DFT results

Q: What does HSE06@PBE give for TaSbO5 in P2/m (+2.4% biaxial strain in the (001) plane)?
A: The theoretical minimum direct energy gap is 2.301 eV.

Q: What does HSE06+D4 give for 8H-SiC in P63mc (-4.5% uniaxial strain along [0001], other dimensions held)?
A: The theoretical minimum direct energy gap is 3.816 eV.
In the lab, unstrained SiC (cubic, F-43m) shows a smallest direct gap of 6.0 eV (300 K).